Simulation summary

We ran r2SCAN+rVV10 on cesium monoantimonide (space group P212121) and found that its V_zz(Sb) is -43.99 10²¹ V/m², its η_Q(Sb) is 0.51 and its highest ¹²¹Sb NQR frequency is 165.5 MHz.

When nickel antimonide sulfide (space group P213) is calculated with r2SCAN+rVV10, the V_zz(Sb) is 31.55 10²¹ V/m², the η_Q(Sb) is 0.00 and the highest ¹²¹Sb NQR frequency is 124.3 MHz.